Simulation summary

Q: What does RPBE on rescaled rev-vdW-DF2 geometries give for the Mo_Rh defect 2.2 Å below the Rh(111) surface (remark: the same calculation in rev-vdW-DF2 missed its lab check on pure metals)?
A: The formation energy of substitutional Mo on the Rh site (referenced to the elemental solids) is -1.42 eV and the segregation energy E_seg with respect to the same type of site at a depth of 4.3 Å (negative if this site is favoured) is -0.44 eV.